Calculated properties

When a thin (100)-oriented layer of sodium hydrosulfide (thickness t ≈ 11 Å (ordered-cell indices), Ag substitution at the outermost Na sites) is calculated with LDA, the CBM depth below vacuum is 4.4 eV.